DFT results

gas-phase reaction Zr(CH3)2Cp2 → Zr(CH2)Cp2 + CH4 by r2SCAN-D4//PBE0-D3(BJ) (remark: not checked against measurements) -> reaction enthalpy at 298 K 147.3 kJ/mol
F-terminated α-cristobalite SiO2(101) surface (4.9 F/nm²) after adsorption of 4.9 HF molecules per nm², 1.63 nm² slab cell by RPBE//r2SCAN+rVV10 (remark: a rebuilt layer, which a real surface needn't reach) -> shift of the vacuum level from the unmodified surface (against the potential deep in the slab) -0.41 eV
a 2-atom Ta cluster on bare Si(100), with buckled dimers (p(2×2)), lowest form found, unreacted with the surface by HSE06+D3(BJ)//r2SCAN+rVV10 (remark: the same calculation in r2SCAN+rVV10 missed its lab check; may include a change of the surface itself; rests on an intact structure that is metastable against reacting with the surface; the program warned about an electronic state) -> binding energy per atom against isolated adatoms (positive if bound) -0.08 eV, energy to detach one atom as an isolated adatom -0.16 eV, binding energy per atom against free atoms (positive if bound) 6.48 eV
gaseous Mn(thd)2, thd: 2,2,6,6-tetramethyl-3,5-heptanedionato by r2SCAN-D4//PBE0-D3(BJ) -> energy of the quartet relative to the sextet 34.3 kJ/mol
theta-alumina, complex of an oxygen monovacancy and a substitutional fluorine impurity at the oxygen site (VO–FO), ground-state structure at each charge state q by DFT-r2SCAN (remark: the supercell may bias an open shell's anisotropy; not checked against measurements) -> lowest principal value of the elastic dipole (positive if it expands the crystal) (charge 0) -4.8 eV, middle principal value of the elastic dipole (positive if it expands the crystal) (charge 0) 3.1 eV, highest principal value of the elastic dipole (positive if it expands the crystal) (charge 0) 6.3 eV
monoclinic Cu5Sn2Te7 (C2), r2SCAN-relaxed structure, b < c < a by PBEsol + Boltzmann transport with a constant relaxation time (remark: the same calculation in r2SCAN missed its lab check on Hall coefficients for a constant mean free path; without dispersion, so weakly bound layers or chains may lie too far apart) -> ordinary weak-field Hall coefficient at 295 K (negative if electron-like) (averaged over directions) 12.2 ×10⁻¹⁰ m³/C
acid dissociation [TiCl3(OH)(H2O)2] ⇌ [TiOCl3(H2O)2]⁻ + H⁺ in water by PBE0-D3(BJ)/SMD//B3LYP-D4 with no outer waters and a literature proton hydration energy (remark: the same calculation in ωB97M-V/SMD missed its lab check; the method's mean absolute error on like measurements is 4.1 log units) -> pKa at 25 °C -0.2
β-Si3N4(0001) with 6.0 NH2 and 6.0 NH per nm², band of the Si-N stretch of NH2 bonded to Si (mixed with the motion of the slab's own bonds; rock of NH2 bonded to Si; one mode per cell) at the reacting site after the step N-MoF5* + N2H4 → N-MoF4(NHNH2)* + HF (earlier: MoF6 binds at N-H and loses F as HF; one surface proton had also moved), 1.5 nm² cell by r2SCAN+rVV10 (remark: not checked against measurements; the product may have lower forms) -> infrared intensity (per cell, field normal to the surface) 5.7 km/mol
gaseous SbH2Ph⁻, doublet, anion of: dihydrido(phenyl)antimony by ωB97X-D3(BJ) (remark: the ion is at best metastable) -> zero-point energy 2.743 eV
In2O3 in the amorphous phase, In atom (neighbours O at 2.05, 2.14, 2.15, 2.35 and 2.55 Å; H at 1.84 Å; nearest metal In at 3.18 Å; 1.84 Å from the defect) at interstitial H (charge -1; as H on metal; nearest metals In at 1.8 Å, In at 2.0 Å, In at 2.8 Å, In at 3.2 Å and In at 3.3 Å) by LAK ΔSCF on r2SCAN geometries (remark: not checked against measurements; a learned potential made the glass; usually not the lowest form at this charge; without the cell's charged background, about 0.2 eV higher per unit of positive charge) -> core-level In 3d binding-energy shift (relative to its element's mean in the defect-free film) -0.01 eV
gas-phase DEA channel Sn(O2CH)2 + e⁻ → Sn(O2CH) + O2CH⁻ by ωB97M-V//ωB97X-D3(BJ) (remark: not checked against measurements) -> thermochemical threshold energy at 0 K 0.81 eV
third activated complex of the reaction in which an aqueous H2PO4⁻ ion breaks the silicon–oxygen bond of the SiO2 model compound Si(OSiH3)F2-OSiH3, 3 further explicit waters, etchant at 1 mol/L, associative path; at this point: H transfer by ωB97M-V/SMD//B3LYP-D4 -> Si-O Wiberg bond order (bond to the leaving group) 0.42, intrinsic atomic orbital charge on the central Si 1.90 e, intrinsic atomic orbital charge on the leaving O -0.87 e
amorphous In-Ga-Zn oxide (In:Ga:Zn = 1:3:6), Zn atom (neighbours O at 1.95, 1.96, 2.14 and 2.18 Å; nearest metal Zn at 2.91 Å; 1.96 Å from the defect) at an O vacancy (charge +1; the missing O was bonded to 4 Zn; nearest metals Zn at 1.9 Å, Zn at 2.0 Å, Zn at 2.3 Å, Zn at 2.5 Å and Zn at 2.6 Å) by DFT-r2SCAN (remark: not checked against measurements; a learned potential made the glass; it may ionize in a larger cell; the isotropic part lacks core polarization; this form is never the stable one in HSE06) -> isotropic ⁶⁷Zn hyperfine coupling 128 MHz, principal ⁶⁷Zn hyperfine value (smallest in size) 122 MHz, principal ⁶⁷Zn hyperfine value (middle in size) 124 MHz, principal ⁶⁷Zn hyperfine value (largest in size) 138 MHz
amorphous-phase HfO2 by r2SCAN on r2SCAN+rVV10 cells (remark: a learned potential made the glass) -> static dielectric constant 19.00, electronic dielectric constant 4.43
WSi2 (I4/mmm), C11b structure, in shear on (011) along [100], other stresses relaxed by DFT-r2SCAN (remark: not checked against measurements; in r2SCAN an instability sets in before the peak) -> engineering shear strain at the peak stress 17.5 %
organosilicate glass (SiCOH) with two methyl groups to three Si (modelled as Si27C18O45H54), reaction Si-CH3 + CH3OH → Si-OCH3 + CH4 of one molecule with one Si-CH3 bond, at one 1.83 Å bond picked as typical, with the attacked Si bonded to 3 O and 1 C, and the leaving C to 3 H and 1 Si at angles of 108°, 111° and 113° to the bond, at the transition state by r2SCAN+rVV10 (remark: the glass is a bond-switching model) -> imaginary wavenumber with the rest of the glass held still 1079 cm-1, distance from the attacked Si to the leaving C 2.12 Å, distance from the attacked Si to the molecule's O 1.81 Å, distance from the molecule's O to the transferred H 1.26 Å, distance from the leaving C to the transferred H 1.33 Å